When the nearest metal to an H on metal at an O vacancy holding two H (charge +2) in amorphous InGaZnO4 is calculated with HSE06 ΔSCF on r²SCAN geometries (remark: not checked against measurements; a learned potential made the glass; some sites aren't minima in HSE06), the 1σ spread of the In 3d core-level binding-energy shift over 4 sites where that atom is In is 0.27 eV.
When the nearest metal to an H on metal at interstitial H (charge -1) in amorphous In<sub>2</sub>O<sub>3</sub> is calculated with HSE06 ΔSCF on r²SCAN geometries (remark: not checked against measurements; a learned potential made the glass; some sites include a lasting rearrangement of the glass; most sites probably have a lower form), the 1σ spread of the In 3d core-level binding-energy shift over 16 sites where that atom is In is 0.20 eV.